2H ε-gallium selenide, two-dimensional (2D) nanosheet, 2-layer / r2SCAN+D3(BJ) / conduction band minimum below the vacuum level 3.8 eV; vs lab value: GaSe (phase not stated): electron affinity = 3.35 eV